Q: What does PET-OMAD-S (machine-learned potential) give for Ga5P2AsSb2 (Imm2)?
A: The B_0 is 62 GPa.

Task: estimate the GGA-PBEsol result for intermetallic V2MoNi (#123).
Answer: B_0 229 GPa

Task: estimate the PET-OMat-S (machine-learned potential) result for intermetallic MgHf2Ni4Al (#149).
Answer: B_0 137 GPa

Task: estimate the r²SCAN result for intermetallic TaRuFeIn (#216).
Answer: B_0 228 GPa